| crystal | symmetry | system | method | lowest zone-center optical phonon frequency (negative if imaginary) [cm^-1] |
|---|---|---|---|---|
| Ge₅Si₃ | No. 6 | under biaxial strain of +2.4% in the (001) plane | DFT-PBEsol | 62.06 |
| TiNiCuZn | No. 216 | - | PET-OMat-S (machine-learned potential) | 125.9 |